| crystal | space group | case | method | remark | result |
|---|---|---|---|---|---|
| C2 Si1 Ti1 | R3m, No. 160 | -0.8% uniaxial strain along [0001] | r2SCAN+D3(BJ)-ATM | - | mean electron effective mass 0.80 electron masses |
| Al1 La2 O6 Sc1 | P4/mmm, No. 123 | - | DFT (r2SCAN) | doubtful | hole mass (harmonic mean over directions) 1.012 m_e |
| L10 NiFe | P4/mmm | +1.5% uniaxial strain along [001], other dimensions held | DFT (PBE) | - | mean distance to the nearest neighbour 2.516 Å; shortest distance from Fe to its first shell of neighbours 2.516 Å; longest distance from Fe to its first shell of neighbours 2.540 Å |
| Mo4SeS7 | Cm | - | GFN1-xTB (tight binding) | doubtful: it relaxed to a cell whose proportions differ from the given one's by over 8% | lowest optical phonon at the zone centre (negative if imaginary) 20.43 cm⁻¹ |
| Ga5 In3 S2 Se6 | P3m1, No. 156 | +1% biaxial strain in the (0001) plane | rev-vdW-DF2 | - | calculated smallest direct gap 0.382 eV |
| L10 IrMn | - | - | DFT (PBE) | - | density of states within about 0.4 eV of the Fermi level 1.045 states/eV per atom; largest spin moment on one atom 2.371 μB |
| Si2 Ta1 Ti1 | P6̄m2, No. 187 | - | DFT (r2SCAN) | - | lattice constant a 2.929 Å; lattice constant c 8.277 Å; density 7.698 g/cm³; mean distance to the nearest neighbour 2.660 Å; shortest distance from Ta to its first shell of neighbours 2.697 Å; longest distance from Ta to its first shell of neighbours 2.929 Å |
| Ga1 In5 Sb6 | P4̄m2, No. 115 | - | PET-MAD-S 1.6+D3(BJ) (machine-learned potential) | - | elastic constant C44 30.63 GPa; Poisson's ratio (Hill average) 0.285; Vickers hardness (empirical estimate) 3.432 GPa; longitudinal speed of sound in a polycrystal 3.644 km/s; transverse speed of sound in a polycrystal 1.998 km/s; elastic Debye temperature 205.9 K |
| Fe1 O3 Sb1 | R3m, No. 160 | - | DFT (PBEsol) | not the ground state | largest spin moment on one atom 2.941 μB |
| ordered InSe₀.₅S₀.₅ | P6̄m2, No. 187 | - | r2SCAN+D4 | doubtful: it includes the strain energy of another functional's geometry | formation energy -0.70 eV per atom |
| As1 S3 Sb3 | R3m, No. 160 | - | DFT (PBEsol) | - | mean electron effective mass 1.64 electron masses |
| 2H-AgInO2 | P63/mmc | -2% biaxial strain in the (0001) plane | DFT (r2SCAN) | doubtful | hole mass (harmonic mean over directions) 1.196 m_e |
| Co8 Ta3 Ti1 | P3m1, No. 156 | - | DFT (PBE) | - | calculated band gap 0.00 eV |
| Pt4S3Se5 | P3m1 | -1.6% biaxial strain in the (0001) plane | PBE+D3(BJ) | - | density of states within about 0.4 eV of the Fermi level 0.209 states/eV per atom; energy relative to the unstrained cell 6.298 meV/atom; mean in-plane stress, positive in tension -3.341 GPa |
| SnSSe | P-3m1 | -2.4% biaxial strain in the (0001) plane | PBE+D3(BJ) | doubtful | mean electronic relative permittivity 9.826 |
| FePtNi2 | R-3m | - | vdW-DF | - | density of states within about 0.2 eV of the Fermi level 1.134 states/eV per atom; mean Fermi velocity 3.089 10⁵ m/s; spin polarisation near the Fermi level -67.48 %; largest spin moment on one atom 2.791 μB |